Computed values

WP4 (C2/c), (001) face, 8.1 Å film by r2SCAN meta-GGA -> density of states N(E) averaged over approximately E_F ± 0.2 eV 0.402 states/eV per atom
MnNi2Ga3 (P4/mmm), (110) face, 7.7 Å film by HSE06 hybrid DFT -> DOS spin polarization near E_F -10.59 %, maximum atom-resolved spin moment 4.255 Bohr magnetons
ordered Mg0.5Hg0.5S (Cm) by DFT (PBEsol) -> formation energy per atom -0.8 eV per atom
antimony oxysulfide (Cmc2_1) by HSEsol -> calculated bandgap 1.0 eV
Pd8ON15 (R-3), close pair by DFT (PBEsol) (remark: doubtful) -> defect pairing energy (negative when pairing is favourable) 0.137 eV
Pb3Sn3SSe5 (P3m1), In-on-Sn substitution (InSn) (site 2 of 3), 1 in 12 by HSE06 hybrid DFT (remark: doubtful: it includes the strain energy of another functional's geometry) -> ΔE_sub 0.2 eV
UPb2TeO8 (P2_1/c), (001) face, 4.0 Å film by MACE-MPA-0 (machine-learned potential) -> specific surface energy 0.6 J/m^2
gold, Hf on a lattice site (HfAu), 1 in 27 by MACE-MPA-0 (machine-learned potential) -> ΔE_sub -1.8 eV